DFT results

rhombohedral MgTiO3(0001)/rhombohedral Fe2O3(0001) was studied in r2SCAN+rVV10 with HSE06 band edges, where its VBO (film − the substrate) equals -1.46 eV and its CBO (film − the substrate) equals 0.36 eV.